compound, space group, case, method, remark, result
low-cristobalite SiO2 (101) facet terminated by single silanols at 4.9/nm², -, "surface O atom (bonded to H and Si, and to Al of the adsorbate; 0.1 Å below the adsorbate-free surface's top heavy atom) beside reacted AlCl (turned into AlClHO (with OH from the slab, on O and Si)), areal coverage of 0.61 per square nanometer", r2SCAN on r2SCAN+rVV10 geometries, other products may be lower, "ground-state QTAIM charge of O -1.52 e; final-state Bader charge of O, including the core-hole charge -1.07 e"
clean monoclinic HfO2(001) slab, -, "surface O atom (bonded to W of the adsorbate; 2.8 Å above the adsorbate-free surface's top heavy atom) beside reacted WF6 (split into F5OW (with O from the slab, on Hf) and F (on Hf)), areal coverage of 0.95 per square nanometer", r2SCAN on r2SCAN+rVV10 geometries, "the surface is metastable, as it has a lower form; other products may be lower", ground-state QTAIM charge of O -0.73 e
pristine (0001) facet of α-phase Al2O3, -, "O atom (bonded to C; one of 3 alike) of intact adsorbed W(CO)6, areal coverage of 0.73 per square nanometer", r2SCAN on r2SCAN+rVV10 geometries, "less sure, as electrons probably drifted into a level that the hole pulls down", "final-state Bader charge of O, including the core-hole charge -0.66 e; Bader electron gain ΔN of the adsorbate in response to core ionization (overestimates the transferred charge) 0.24"
MgO, Fm-3m, "B on Mg's site, charge -1, atom: O with 1 B at 1.36 Å and 5 Mg at 2.20 to 2.23 Å, 1.4 Å from the defect", r2SCAN meta-GGA, -, O Bader charge q (ground state) -1.78 e; change in O Bader charge relative to the perfect crystal -0.11 e
InGaZnO4, P2/m, "vacancy of In next to a vacancy of O, Ga and Zn ordered in rows, charge -1, on the O site with 1 Zn at 1.98 Å and 3 In at 2.15 to 2.17 Å and the In site with 6 O at 2.15 to 2.21 Å", r2SCAN meta-GGA, -, Bader charge of one O atom 3.1 Å from the defect center -1.26 e; average Bader charge of 2 In atoms 3.4 Å from the defect center 1.95 e; Bader charge of one O atom 3.5 Å from the defect center -1.25 e; Bader charge of one O atom 3.6 Å from the defect center -1.30 e; Bader charge of one O atom 3.7 Å from the defect center -1.30 e; average Bader charge of 2 In atoms 4.1 Å from the defect center 1.94 e
β-Si3N4(0001) with 6.0 F and 6.0 NH per nm², -, "O atom (in C4H12HfO4; bonded to C and Hf; accepting an H bond from N) of reacted Hf(OMe)4 (turned into C4H12FHfO4 (with F from the slab, on Si)), coverage 0.67 per nm²", r2SCAN on r2SCAN+rVV10 geometries, other products may be lower, "ground-state QTAIM charge of O -1.22 e; final-state Bader charge of O, including the core-hole charge -0.70 e; Bader electron gain ΔN of the adsorbate in response to core ionization (overestimates the transferred charge) 0.10"
"fluorinated wurtzite ZnO(0001), with 5.6 bridging F per nm²", -, surface O atom (bonded to 4 Zn; 2.0 Å below the surface's top heavy atom; one of 6 alike), r2SCAN on r2SCAN+rVV10 geometries, the slab has an unscreened polarization field, "ground-state QTAIM charge of O -1.27 e; final-state Bader charge of O, including the core-hole charge -0.80 e"
bare hexagonal La2O3(0001), -, "O atom (in ClMoO2; bonded to Mo, and to La of the surface; one of 2 alike) of the adsorbed product of the step MoO2Cl2 → MoO2Cl* + Cl*, coverage 0.83 per nm²", r2SCAN on r2SCAN+rVV10 geometries, the product may have lower forms, ground-state QTAIM charge of O -1.00 e; range (max − min) of O 1s shifts over like atoms in the initial-state approximation 0.11 eV